HfSiO<sub>4</sub> (I4<sub>1</sub>/amd), Ag<sub>Si</sub> center / HSE06 hybrid DFT / distance from the Ag atom to its nearest neighbour, O (charge +1): 1.86 Å / displacement of the Ag atom from the lattice site (charge +1): 1.01 Å / distance from the Ag atom to its nearest neighbour, O (charge -1): 1.85 Å / displacement of the Ag atom from the lattice site (charge -1): 0.59 Å / distance from the Ag atom to its nearest neighbour, O (charge -2): 1.91 Å / displacement of the Ag atom from the lattice site (charge -2): 0.65 Å